First-principles data

HfTiSe4 [Pmn2_1, No. 31], in the HfTiS4 lattice by GGA-PBEsol → electronic DOS in a window of about ±0.4 eV centered on the Fermi energy 0.345 states/eV per atom